First-principles data

| formula | symmetry | system | method | remark | result |
|---|---|---|---|---|---|
| Sc4IrCu3 | I4/mmm | I4/mmm order with 50% unlike pairs | DFT-HSE06 | doubtful: it includes the strain energy of another functional's geometry | formation energy -0.53 eV per atom |
| GdSbSO2 | Cm, monoclinic | - | SevenNet-l3i5 (machine-learned potential) | - | bulk modulus 48 GPa |
| Mn2Pd3Al | P4mm, tetragonal | spin-paired calculation | vdW-DF2 | doubtful: it includes the strain energy of another functional's geometry | energy relative to the ferromagnetic start 1293 meV per Mn atom |
| MnPdP | P4/nmm | - | MACE-MPA-0 (machine-learned potential) | - | shear modulus (Hill average) 38.69 GPa; Young's modulus (Hill average) 103.3 GPa; elastic constant C11 152.5 GPa; elastic constant C12 80.16 GPa; elastic constant C13 66.03 GPa; elastic constant C33 212.1 GPa |